formula, space group, system, theory, "r_min(Ti–S), charge state q = +2 [Å]", off-center displacement of Ti (charge state +2) [Å], "r_min(Ti–S), charge state q = +1 [Å]", off-center displacement of Ti (charge state +1) [Å], "r_min(Ti–S), charge state q = 0 [Å]", off-center displacement of Ti (charge state 0) [Å]
Zn4SeS3, P-43m, "Ti on Zn's site, an ordered alloy", HSE06, 2.28, 0.03, 2.36, 0.05, 2.43, 0.04